PBE run on BC8 Sn finished: density of states N(E) averaged over approximately E_F ± 0.2 eV = 0.309 states/eV per atom
PBE run on rutile-type F2Ni (remark: doubtful) finished: lowest ω_opt(Γ) (< 0 if imaginary) = 104.3 cm-1
PBE run on CrRuCuGa in P4mm, at 12 GPa finished: calculated band gap = 0.0 eV
PBE+D3(BJ) run on GaInO2 in #160 finished: calculated density = 5.925 g cm⁻³, average nearest-neighbor distance = 2.043 angstrom, cell length a = 3.270 angstrom, lattice parameter c = 19.66 angstrom, average O-site bond length (3 nearest neighbors) = 2.043 angstrom
GFN1-xTB (tight binding) run on Mo3S8W in #44, +0.75% uniaxial strain along [001] (remark: doubtful) finished: hole effective mass (harmonic mean over directions) = 1.244 m₀
PBEsol run on CdMg2O4Zn in #6, +1% biaxial strain in the (001) plane finished: atomic volume = 13 Å^3/atom
GW (G0W0@PBE) run on GeO6Si2 in #5 finished: calculated E_g (direct) = 8.055 eV
PBEsol run on AgIn in #10 finished: atomic volume = 20 Å^3/atom
PBEsol run on C15 Bi2Cs (remark: doubtful: the k-mesh, or the interpolation on it, may be too coarse) finished: density of states N(E) averaged over approximately E_F ± 0.2 eV = 0.731 states/eV per atom
PBE run on BrClO6Rb2 in #8 finished: atomic volume = 18 Å^3/atom
PBE+D3(BJ) run on AuBa2Cl8In in #99, at 2 GPa finished: cell length a = 4.966 angstrom, lattice parameter c = 12.51 angstrom, calculated density = 4.684 g cm⁻³, average nearest-neighbor distance = 2.713 angstrom, shortest center-to-vertex distance in the Ba coordination polyhedron = 3.034 angstrom, longest center-to-vertex distance in the Ba coordination polyhedron = 3.711 angstrom
HSE06@PBE run on AsGaP2, 2D form, +0.75% uniaxial strain along a shortest lattice vector finished: calculated E_g (direct) = 1.149 eV